{"formula": "gas-phase fragmentation of the AsOF3⁻ anion to F⁻ and neutral AsOF2", "xc": "ωB97M-V//ωB97X-D3(BJ)", "remark": "not checked against measurements; unsure, as CCSD(T) disagrees", "energy of dissociation at 0 K [eV]": 3.08}